DFT results

interstitial O in amorphous InGaZnO4 of low density (5.53 g/cm³), at a site where it rests at charge 0 as a peroxide ion, with O bonded to In at 2.29 Å, In at 2.29 Å, and O bonded to In at 2.12 Å, In at 2.22 Å, In at 2.31 Å
functional: HSE06 (relaxed in HSE06)
remark: a learned potential made the glass; not checked against measurements, and a related check on crystals missed; one site in one model
(0/-) defect level below the bottom of the conduction band: 1.07 eV
(-/2-) defect level below the bottom of the conduction band: 1.42 eV
(0/2-) defect level above the top of the valence band: 1.18 eV
(0/-) defect level above the top of the valence band: 1.35 eV
(-/2-) defect level above the top of the valence band: 1.00 eV